With PET-OMat-S (machine-learned potential), we obtain for Co₇CuTa₄ (space group C2/m, #12) a mean atomic volume of 12.8 Å³ per atom.
With r2SCAN, we obtain for Cl₂F₂Ti (space group Cmmm, #65) (+1% equibiaxial strain in (010), other strain components zero) (remark: doubtful) an electron effective mass m* of 1.55 m₀.